Computed values

According to EV93, a 2D sheet of BaSbSe<sub>2</sub>F (space group P2<sub>1</sub>/c) (1 ML) has an ionization energy of 5.23 eV.